Simulation summary

ordered Cd₀.₇₅Hg₀.₂₅S₀.₇₅Se₀.₂₅ in P3m1; Stillinger-Weber (force field); bulk modulus 61 GPa
Rh₂Ga₂Ge in P3̄m1; r2SCAN+rVV10; density of states within about 0.2 eV of the Fermi level 0.450 states/eV per atom